CaCu3O4 [Pm-3n]; r2SCAN+U+rVV10; calculated VBM–CBM gap: 0.8 eV
La2CeYTi2O10 [Pmn21]; HSE; calculated VBM–CBM gap: 2.5 eV
Zn7GeRuMo15O56 [P1]; r²SCAN; calculated VBM–CBM gap: 0.8 eV
GdBi15Te15Se16S [P1]; r2SCAN+rVV10; calculated VBM–CBM gap: 0.2 eV